{"formula": "tetragonal FeGe2 (iron digermanide)", "sg": "P42/mnm", "xc": "DFT-LDA", "energy relative to the I4/mcm structure [meV/atom]": 31.34}
{"formula": "tetragonal Al2Cu", "sg": "I41/amd", "xc": "EAM (force field)", "energy relative to the I4/mcm structure [meV/atom]": 49.88}
{"formula": "orthorhombic InAlS2", "sg": "Pnma", "xc": "HSE06 hybrid DFT", "remark": "doubtful: it includes the strain energy of another functional's geometry", "energy relative to the I4/mcm structure [meV/atom]": 115.4}